NiAs-type IrSn / DFT-r2SCAN / electronic DOS in a window of about ±0.4 eV centered on the Fermi energy 0.416 states/eV per atom